Simulation summary

HSE06 ΔSCF gives an N atom (bonded to 2 Si at 1.61 Å with an angle of 122°; 3.3 Å from the defect's centre; 6.4 Å into the amorphous Si3N4 from the other interface) at interstitial Si (charge -2; 5.8 Å into the amorphous Si3N4 from the interface) in a stack of SiO₂-covered Si₃N₄ (remark: atoms' shifts narrowly missed their lab check; one small model of the interface; includes a wider rearrangement of the stack; a bond of the stack has broken) a N 1s chemical shift relative to the same atom in the absence of the defect of -3.34 eV.

DD-PBE0 on HSE06 geometries gives the Cl–Ga complex (Cl_C–Ga_Si) in 4H-SiC (4H polytype, charge -1, spin 1/2, on the hexagonal site of C and the hexagonal site of Si, about C1 symmetry, nucleus: Ga with 3 C at 1.93 to 1.94 Å and 1 Cl at 2.32 Å, part of the defect, 3.83 Å from the atom with the most spin) a C_Q(⁶⁹Ga) of 94.4 MHz and a site spin magnetisation (Voronoi-cell integration) of 0.000 electrons.

PBEsol on HSE06 geometries predicts that the C–C complex (C_O–C_O) in o-HfO₂ [Pca2₁] (charge -1, spin 1/2, on the O site with 4 Hf at a mean 2.18 Å and the O site with 4 Hf at a mean 2.18 Å, about C1 symmetry, nucleus: Hf with 6 O at 2.03 to 2.86 Å and 2 C at 2.16 to 2.19 Å, 2.19 Å from the atom with the most spin) (remark: the electron may be partly the host's own) has a site spin magnetisation (Voronoi-cell integration) of 0.010 electrons.

r²SCAN+rVV10 gives a polar Pca2_1 Hf₀.₅Zr₀.₅O₂(001) slab between the O faces of two RuO₂(100) electrodes shorted together (8 cation planes thick, ordered alloy, rutile RuO2 strained to fit the film, abrupt single-domain model, polarization counted from cubic fluorite, with 1/2 H added for each outermost cation at its top interface, polarized toward the top interface, planes counted from the interface that the polarization points away from) (remark: not checked against measurements; an electrode reconstructed) a polar cation–anion offset (out of plane, cation plane no. 2) of 0.16 Å, a polar cation–anion offset (out of plane, cation plane no. 3) of 0.21 Å, a polar cation–anion offset (out of plane, cation plane no. 4) of 0.22 Å, a polar cation–anion offset (out of plane, cation plane no. 5) of 0.22 Å, a polar cation–anion offset (out of plane, cation plane no. 6) of 0.22 Å and a polar cation–anion offset (out of plane, cation plane no. 7) of 0.22 Å.

GGA-PBEsol gives Ta-site P impurity at the mixed dislocation (b = 1/2⟨111⟩, character angle 71°) in Ta [Im3̄m] (slip vector 1/2⟨111⟩ on (110), line sense along ⟨111⟩, one defect per 8.5 Å of dislocation length) a d_NN(P) in the bulk of 2.74 Å and a Löwdin charge of P in the bulk of -0.18 e.

ωB97X-D3(BJ) predicts that the reactant-side complex (gas-phase protolysis, MoO₂Cl₂ + CH₃CH₂OH → MoO₂(CH₃CH₂O)Cl + HCl) (singlet state) has a length of the Mo–Cl bond that is cleaved in the reaction of 2.30 Å, a MBO of the Mo–Cl bond that breaks in the reaction of 0.90, a length of the H–O bond that is cleaved in the reaction of 0.97 Å, a MBO of the H–O bond that breaks in the reaction of 0.94, a separation of the molybdenum and oxygen atoms between which the reaction forms a bond of 2.38 Å and a Mayer bond order for the molybdenum–oxygen bond established in the course of the reaction of 0.24.

rev-vdW-DF2 predicts that an ordered monolayer of the thiol C4H10S (R-SH → RS* + H*, R = butyl, H* on a surface anion) on bare MgO(100) (3.25 molecules per nm², 2 per cell) (remark: this kind of calculation missed its lab check; protons moved, so the layer isn't quite the equation's product) has an adlayer thickness from the outermost atom of the uncoated surface to that of the adsorbates, disregarding hydrogen of 4.9 Å.

DD-r²SCAN + one-dimensional multiphonon theory with HSE06 coupling predicts that Mg on Ga's site next to a vacancy of N in wurtzite GaN [P63mc] (net spin 1 μB at charge +1 and 0 μB at charge 0) (remark: one charge is never the lowest (negative U); other routes probably dominate; such values missed their lab check badly, and real capture can be far faster) has a σ_n (direct multiphonon, 300 K, q = +1) of 1.2e-20 cm².

HISS gives a V_O–H complex near the a-Al₂O₃/β-Ga₂O₃(2̄01) interface (6.0 Å into β-Ga₂O₃ from interface 1) (remark: one site in one model; a metastable level in HSE06; the passivant doesn't stay bonded at the defect; the same calculation in HSE06 missed its lab check) a thermodynamic transition level ε(+2/+1) relative to the β-Ga₂O₃ VBM of 1.91 eV.

r²SCAN+rVV10 predicts that t-phase HfO₂ (P42/nmc) with 6.25% Nd (cation-site basis) and 1.56% compensating O vacancies (O-site basis) (epitaxially strained to the (001) plane of the polar phase at 0% biaxial strain, in its own lowest-energy orientation, single Hf₃₀Nd₂O₆₃ SQS) (remark: the tetragonal cell is distorted, and is tetragonal only on average) has a cell volume normalised by the number of cation sites of 33.81 Å^3 and a mean in-plane stress (tensile positive) of 2.0 GPa.

HSE06-D3(BJ)//r²SCAN+rVV10 predicts that the reaction O-H* + Si2H6 → O-SiH3* + SiH4 (first ligand exchange) on amorphous InGaZnO4 with 6.9 OH per nm² (1.16 nm² cell) (remark: one patch of a glass that a learned potential made) has an E_LUMO − E_vac of the slab after reaction, with any gaseous byproduct removed of -3.77 eV.

DD-PBE0 on HSE06 geometries predicts that the Al–H complex (Al_Y–Hᵢ) in cubic Y₂O₃ (charge 0, spin 1/2, on the Y site with 6 O at a mean 2.28 Å, about C1 symmetry, nucleus: O with 4 Y at 2.25 to 2.29 Å, 2.59 Å from the atom with the most spin) (remark: this charge is never the stable one) has an a_iso(¹⁷O) of -11.9 MHz, a ¹⁷O anisotropic HFCC A_aniso (A∥ = A_iso + 2A_aniso) of -6.37 MHz, an oxygen-17 quadrupole coupling constant (QCC) of -0.81 MHz and a site spin magnetisation (Voronoi-cell integration) of 0.036 electrons.

DD-PBE0 on HSE06 geometries predicts that Au on In's site in bixbyite In2O3 [Ia-3] (charge +1, spin 1/2, on the In site with 6 O at a mean 2.18 Å, about Ci symmetry, nucleus: In with 6 O at 2.12 to 2.28 Å, 3.38 Å from the atom with the most spin, mean of 2 alike) (remark: this charge is never the stable one) has an indium-115 quadrupole coupling constant eQV_zz/h of 179 MHz and a site spin magnetisation (Voronoi-cell integration) of -0.002 electrons.

rev-vdW-DF2 gives the loss of one O atom from adsorbed N₂O to the Mo(110) surface, leaving N₂* and O*, at a CH₂CHCH₂ precoverage of 2.7 per nm² (slab area 1.12 × 10⁻¹⁴ cm² per cell) (remark: not checked against measurements; an adsorbed state may be short-lived; it may split as it lands) a ΔE_rxn (species adsorbed separately) of -3.05 eV.

r²SCAN-D4/SMD//B3LYP-D4 with no outer waters gives the aqueous conversion of [Ge(C2H4O2)(OH)4]²⁻ (octahedral, singlet, ligand bound by 2 alcohol O) to [Ge(C2H5O2)(OH)5]²⁻ (octahedral, singlet, ligand bound by 1 alcohol O, protonated at alcohol O) (balanced by liquid water; ligand, in any protonation state: ethylene glycol) (remark: not checked against measurements) a change in standard Gibbs free energy at 25 °C of 21.8 kJ/mol.

r²SCAN+rVV10 predicts that the reaction W-O + HF → W-F + H-O of one molecule with one W-O bond in non-crystalline WO₃ (attack on W bonded to 6 O, cleaving one typical 1.94 Å bond to O that bridges 2 W at 121°) (remark: this method missed its lab check on reaction energies; a learned potential made the glass; its cells are open ones, with large voids; the search is unsure in glasses with a metal; the attacked bond doesn't fully break) has a reaction energy ΔE referenced to the isolated molecule and the bare glass, negative if favorable of 0.22 eV.

PBEsol ΔSCF on r²SCAN+rVV10 geometries gives an F atom (bonded to Al of the surface; the lower in binding energy of 2 such; one of 2 alike) of reacted hexafluorobutadiene (split into 3 × F (on Al) and C4F3 (on Al and N)) on pristine AlN (101̄0) facet (coverage 1.08 × 10¹⁴ cm⁻²) (remark: its lab check passed, but had no case like this; other products may be lower) an E_B(F 1s) (adsorbate-free surface E_vac = 0, calibrated to one experimental line) of 688.91 eV.

ωB97M-V//ωB97X-D3(BJ) gives the gas-phase dissociative ionization e⁻ + AsMe2(SiMe3) → AsMe2⁺ + SiMe3 + 2 e⁻ (remark: not checked against measurements) a thermodynamic threshold (T = 0 K) of 10.64 eV.

RPBE predicts that diffusion of the interstitial Cu along the Σ5 (001) twist grain boundary in rock-salt TiN (remark: not checked against measurements) has a barrier height for diffusive migration along [310] of 4.76 eV, a barrier height for diffusive migration along [1̄30] of 4.76 eV, a migration barrier along the easiest direction, referenced to bulk of 3.69 eV and a migration barrier in the easiest direction minus the bulk's, plus the segregation energy of -3.12 eV.

optB86b-vdW on r²SCAN geometries gives vacancy-assisted Be migration in NbN [P6̄m2] (substitutional on the Nb site, paired with V_Nb) (remark: not checked against measurements) a vacancy–solute binding energy, positive for attraction of 1.31 eV.

PBEsol on r²SCAN geometries predicts that an extra titanium atom in amorphous SiOₓ where x = 1.5 (0 charge state, average over supercells) (remark: not checked against measurements; the glass is a bond-switching model; charge or spin leaves the guest in some cells; a lower path may be missing) has an overall barrier to travel 10 Å from the most stable position of 2.39 eV.

transition-state theory on HSE06-D3(BJ)//r²SCAN+rVV10 with a CCSD(T) cluster correction predicts that the reaction O-BBr2* + H2O → O-BBr(OH)* + HBr (co-reactant's ligand exchange; following O-H* + BBr3 → O-BBr2* + HBr; the grafted B is bonded to one O of the surface) on α-cristobalite SiO2(101) with 4.9 single silanols per nm² (1.63 nm² cell) (remark: r2SCAN+rVV10 missed its lab check on barriers) has a log_10 r for barrier crossing from the gas phase (r in s⁻¹ per unoccupied site, p = 1 Torr, T = 300 °C) of 4.7, a log_10 r for barrier crossing from the gas phase (r in s⁻¹ per unoccupied site, p = 1 Torr, T = 400 °C) of 4.1, a log10 surface reaction rate constant (s⁻¹, from the adsorbed state, 100 °C) of 5.6, a log10 surface reaction rate constant (s⁻¹, from the adsorbed state, 200 °C) of 7.1, a log10 surface reaction rate constant (s⁻¹, from the adsorbed state, 300 °C) of 8.1 and a log10 surface reaction rate constant (s⁻¹, from the adsorbed state, 400 °C) of 8.8.

HSE06 hybrid DFT predicts that a Bi-vacancy complex (Bi_Si–V_Si) in Si-I (charge -1, spin 1, about C3v symmetry, nucleus: Si with 4 Si at 2.36 to 2.37 Å, 2.36 Å from the atom with the most spin, mean of 6 alike) has a site spin magnetisation (Voronoi-cell integration) of 0.037 electrons, a net s-electron spin within the atom's projector augmented-wave sphere of 0.001 electrons, a p contribution to the site's PAW-sphere spin magnetisation of 0.009 electrons and a d contribution to the site's PAW-sphere spin magnetisation of 0.003 electrons.

LAK on r²SCAN geometries predicts that an In atom (bonded to 6 O at 2.08 to 2.65 Å) in amorphous In-Ga-Zn oxide (In:Ga:Zn = 3:1:1) (defect-free, quenched sample 6) (remark: such values missed their lab check, which had only other elements; a learned potential made the glass) has a ¹¹⁵In nuclear quadrupole coupling constant (C_Q) of -251 MHz.

r²SCAN on HSE06 geometries gives the H interstitial (Hᵢ) in zinc-blende InP (charge 0, spin 1/2, about C3v symmetry, nucleus: In with 4 P at 2.54 to 2.57 Å and 1 H at 2.77 Å, 4.22 Å from the atom with the most spin, mean of 3 alike) (remark: this charge is never the stable one) a site spin magnetisation (Voronoi-cell integration) of 0.017 electrons.

r2SCAN meta-GGA predicts that an O vacancy near the interface of orthorhombic HfO2(100) on amorphous SiO2 (5.0 Å into the amorphous SiO2 from interface 1, total charge +1, reaction: Si-H-Si → Si-Si + H on a nearby anion) (remark: one path at one site in one model; may include a change elsewhere in the stack; the end differs between HSE06 and r2SCAN; only H's modes are counted; not checked against measurements) has a ΔZPE of the forward barrier for H of -0.069 eV, a ZPE correction to the forward barrier (D) of -0.048 eV, a zero-point energy correction to the reverse barrier for hydrogen of -0.146 eV, a ΔZPE‡_rev (D) of -0.103 eV, a ZPE(final state) − ZPE(initial state), H isotope of 0.077 eV and a ZPE correction to ΔE_rxn with D in place of H of 0.055 eV.

ωB97M-V//ωB97X-D3(BJ) gives the gas-phase dissociation MgCp(NEt2)⁺ → MgCp⁺ + NEt2 (remark: not checked against measurements) a dissociation energy (T = 0 K) of 2.78 eV.

r2SCAN meta-GGA gives vacancy-assisted Li migration in TiSi [Pnma] (on the Si site, paired with a V_Si, axes b < c < a) a QTAIM charge of Li in the ground-state configuration of 0.79 e, a Li magnetic moment in the lowest-energy configuration of 0 μB, a relaxation volume Ω_rel of the lowest-energy state of -1.3 Å^3, a shortest Li-Si distance in the lowest-energy state of 2.34 Å and a shortest Li-Ti distance in the lowest-energy state of 2.60 Å.

HSE06 on r²SCAN geometries gives an O atom (bonded to 2 In and 1 Zn; to 2 In and 2 Zn without the defect; 2.85 Å from the defect) at interstitial H (charge -1; as H on metal; nearest metals Zn at 1.8 Å, In at 1.9 Å, In at 2.3 Å, Zn at 2.8 Å and Zn at 3.2 Å) in In-Zn-O in the amorphous phase (In:Zn at. ratio 1:2) (remark: such values missed their lab check; a learned potential made the glass; usually not the lowest form at this charge; includes a lasting rearrangement of the glass) a C_Q (e²qQ/h) of ¹⁷O of 4.39 MHz.

r²SCAN+rVV10 gives a polar Pca2_1 Hf₀.₅Zr₀.₅O₂(001) slab between two RuAl(110) electrodes held at the same potential (8 cation layers, ordered alloy, CsCl-structure RuAl lattice-matched to the film, abrupt monodomain, P measured from cubic fluorite, top interface with an extra 1/2 N per outermost cation, polarization directed toward the top interface) (remark: not checked against measurements) a change in electron barrier height at the top interface relative to the stoichiometric interface of -0.29 eV.

DD-r²SCAN predicts that the Mg–Si complex (Mg_Si–Si_N) in beta-Si₃N₄ [P6₃/m] (3-fold Si-coordinated N site, mean distance 1.73 Å, total magnetic moment 1 μB for q = 0 and 0 μB for q = -1, metastable configuration for q = -1) has a trap level E_t − E_v (0/−) of 4.54 eV and a trap depth E_c − E_t (0/−) of 2.41 eV.

r2SCAN meta-GGA gives the F–Sc complex (F_O–Sc_Hf) in ordered Hf₀.₅Zr₀.₅O₂ [Pc] (polar orthorhombic phase, Hf and Zr in alternate (001) planes, charge -2, on the O site with 2 Zr at 2.04 to 2.16 Å and 1 Hf at 2.13 Å, atom: Zr with 6 O at 2.10 to 2.24 Å and 1 F at 2.20 Å, 2.2 Å from the defect) a ground-state Bader charge of Zr of 2.40 e and a Δq_Bader(Zr) relative to the pristine bulk of -0.27 e.